First-principles data

Hf2PdZn3 [Fmmm, no. 69] by r2SCAN meta-GGA => EFG Vzz (Pd) 12.0 ×10²¹ V/m², quadrupole asymmetry parameter for palladium 0.04, magnitude of e²qQ/h at the Pd site 191 MHz, highest nuclear quadrupole resonance frequency of palladium 57.3 MHz
Ba3Ti2S7 [Cmmm, no. 65] by r2SCAN+rVV10 => electron effective mass along the c axis 0.14 m0, effective mass of electrons along the crystallographic a axis 0.18 m0
Ba8Ti3Nb4O24 [P3m1, no. 156] by HSE06 hybrid DFT => computed electronic band gap 3.6 eV
Ag2MgZr2F14 [C2/m, no. 12] by r2SCAN meta-GGA => Pugh ratio (K/G) 2.50, longitudinal sound velocity 5.30 km s⁻¹, shear-wave speed cs 2.71 km s⁻¹, average speed of sound 3.03 km s⁻¹, Debye temp. 372 K, κL,min 1.0 W/(m·K)
Cs4BrCl3 [Pm-3m, no. 221] by r2SCAN with spin–orbit coupling => r²SCAN energy gap with spin-orbit interaction 5.13 eV
SrIn2Si2O8 [P21/c, no. 14] by r2SCAN meta-GGA => atomic volume 15 A^3/atom
C2H8Cl2N4NiS2 [Cc, no. 9] by r2SCAN+rVV10 => average net Bader charge per Ni atom 0.94 e, average net Bader charge per C atom 1.05 e, average net Bader charge per N atom -1.30 e, average net Bader charge per H atom 0.48 e, average net Bader charge per S atom -0.15 e, average net Bader charge per Cl atom -0.67 e
VTe4O12 [P1, no. 1] by r2SCAN meta-GGA => 45 component of the elastic stiffness tensor in Voigt notation -2.3 GPa, 46 component of the elastic stiffness tensor in Voigt notation 2.7 GPa, 56 component of the elastic stiffness tensor in Voigt notation -13.0 GPa
TiNb2Ge [Cmcm, no. 63] by r2SCAN meta-GGA => ε2^inter(3 eV) 16, ε2^inter(5 eV) 12
La2AuTe [R-3m, no. 166] by r2SCAN+rVV10 => La 5d orbital occupancy per atom 2.1, EF-referenced center of mass of the occupied La 5d partial DOS -2.41 eV, La 4f orbital occupancy per atom 0.2, EF-referenced center of mass of the occupied La 4f partial DOS -2.31 eV, Au 5d orbital occupancy per atom 9.5, EF-referenced center of mass of the occupied Au 5d partial DOS -5.13 eV
Ca2Ag3Ge [Fmmm] by r2SCAN meta-GGA => volume-normalized absorption cross section of a small nanosphere in water (400–700 nm) 27 μm²/μm³, volume-normalized absorption cross section of a small nanosphere in water (700–1350 nm) 6.4 μm²/μm³
Cs3Au2Br [Immm] by r2SCAN with spin–orbit coupling => spin splitting of the valence band 0.00 meV, k-linear spin-splitting coefficient of the valence band 0.00 eV Å, energy separation of the spin-split conduction bands 0.00 meV, conduction-band spin-splitting coefficient α 0.00 eV Å
NbZn7 [Fm-3m, no. 225] by r2SCAN meta-GGA => shear modulus of elasticity 35.2 GPa, modulus of elasticity in tension 95.3 GPa, Poisson's ratio (μ) 0.35, ρ 7.68 g/cc, bulk modulus B 107 GPa, universal elastic anisotropy (AU) 4.3
K4Y3PaTe8 [R-3m, no. 166] by r2SCAN+rVV10 => atomic volume 35 A^3/atom
BaCuF5 [C2/m, no. 12] by r2SCAN meta-GGA => shear modulus of elasticity 33.2 GPa, modulus of elasticity in tension 83.8 GPa, Poisson's ratio (μ) 0.26, ρ 5.17 g/cc, bulk modulus B 55.1 GPa, universal elastic anisotropy (AU) 1.7
La3SeS2 [P-3m1, no. 164] by r2SCAN+rVV10 => average net Bader charge per La atom 1.56 e, average net Bader charge per Se atom -1.50 e, average net Bader charge per S atom -1.59 e
Pt3Cu4Au [I4/mmm, no. 139] by r2SCAN meta-GGA => EFG Vzz (Cu) -0.66 ×10²¹ V/m², quadrupole asymmetry parameter for copper 0.77, magnitude of e²qQ/h at the Cu site 3.51 MHz, highest nuclear quadrupole resonance frequency of copper 1.92 MHz
YOsGeSi [P21/m, no. 11] by r2SCAN meta-GGA => DOS(EF) 0.31 per eV per atom
Ba2LaAlS5 [Cmc21] by r2SCAN+rVV10 => effective mass of electrons along the crystallographic a axis 0.37 m0, electron effective mass along the c axis 0.53 m0, me*[010] 1.4 m0
Sr2PtGa4Ge3 [P-4m2, no. 115] by r2SCAN meta-GGA => ε2^inter(0.5 eV) 72, ε2^inter(0.75 eV) 35, ε2^inter(1 eV) 27, ε2^inter(1.25 eV) 29, ε2^inter(1.5 eV) 24, ε2^inter(2 eV) 25
CaYAgZn [P4mm, no. 99] by r2SCAN meta-GGA => bare conduction-electron plasma energy Ep 3.89 eV, smallest eigenvalue of the unscreened plasma frequency tensor 3.33 eV, position of the lowest plasmon resonance 11.52 eV, plasmonic FOM (−Re ε/Im ε) at 633 nm 0.68, solar-weighted absorptance of an optically thick sample 37 %, T_vis of a 10 nm film 47 %
Zn3Fe2(SeO3)6 [P21/c] by r2SCAN+U => net spin moment 0.0 μB/atom
Na2BeSe2 [Ibam, no. 72] by r2SCAN meta-GGA => electron DOS mass mde 0.25 m0, conduction band effective density of states Nc at 300 K 3.2e+18 cm^-3, energy offset of the second conduction band from the first 0.41 eV, mh* 2.3 m0, density-of-states mass md* for holes 5.1 m0, 300 K effective density of valence-band states NV 2.9e+20 cm^-3
La2HfO5 [C2/c, no. 15] by r2SCAN meta-GGA => 46 component of the elastic stiffness tensor in Voigt notation -18.6 GPa